Task: estimate the PBEsol ΔSCF on r2SCAN+rVV10 geometries result for a surface Mo atom (bonded to 10 Mo, and to 2 C of the adsorbate; level with the adsorbate-free surface's top heavy atom) beside the adsorbed product of the step Mo(CO)6 → Mo(CO)5* + CO* on clean Mo(110) (surface concentration Γ = 0.89 nm⁻²) (remark: its lab check passed, but had no case like this; the product may have lower forms).
Answer: Mo 3d5/2 core-level binding energy relative to E_F (calibrated against one experimental peak) 227.57 eV and Mo 3d5/2 chemical shift referenced to the substrate's own Mo 3d5/2 line -0.33 eV